Calculated properties

We ran LAK ΔSCF on r2SCAN geometries on a Ga atom (neighbours O at 1.81, 1.83, 1.84 and 1.90 Å; nearest metal Zn at 3.00 Å) in amorphous In-Ga-Zn-O (In:Ga:Zn = 3:2:1) (pristine structure from quench run 7) (remark: not checked against measurements; a learned potential made the glass) and found that its Ga 2p chemical shift in binding energy, referenced to the average of all Ga sites in the defect-free film is 0.21 eV. When a Ga atom (neighbours O at 1.80, 1.89 and 1.92 Å; H at 1.59 and 2.01 Å; nearest metal Ga at 2.91 Å; 1.59 Å from the defect) at an O vacancy holding two H (charge 0; as two H on metals; the missing O was bonded to 2 In and 1 Ga; nearest metals Ga at 1.8 Å, In at 2.1 Å, In at 2.5 Å, Ga at 3.0 Å and Zn at 3.0 Å) in amorphous In-Ga-Zn oxide (In:Ga:Zn = 2:3:1) is calculated with r2SCAN ΔSCF (remark: not checked against measurements; a learned potential made the glass), the Ga 2p chemical shift in binding energy, referenced to the average of all Ga sites in the defect-free film is 0.10 eV.